Q: What does r2SCAN give for YAuAs$_{2}$ [#64]?
A: The spectral reflectance R(λ) at 450 nm is 48 %, the spectral reflectance R(λ) at 550 nm is 52 %, the spectral reflectance R(λ) at 633 nm is 53 % and the spectral reflectance R(λ) at 650 nm is 53 %.

Task: estimate the r2SCAN result for La$_{2}$Au$_{3}$Ga [#25].
Answer: spectral reflectance R(λ) at 450 nm 44 %, spectral reflectance R(λ) at 550 nm 52 %, spectral reflectance R(λ) at 633 nm 59 % and spectral reflectance R(λ) at 650 nm 60 %

Q: What does r2SCAN give for BaMgSn [P4/nmm]?
A: The spectral reflectance R(λ) at 450 nm is 46 %, the spectral reflectance R(λ) at 550 nm is 51 %, the spectral reflectance R(λ) at 633 nm is 53 % and the spectral reflectance R(λ) at 650 nm is 52 %.

Task: estimate the r2SCAN result for CaMg$_{2}$Au$_{4}$ [#71].
Answer: spectral reflectance R(λ) at 450 nm 67 %, spectral reflectance R(λ) at 550 nm 71 %, spectral reflectance R(λ) at 633 nm 70 % and spectral reflectance R(λ) at 650 nm 71 %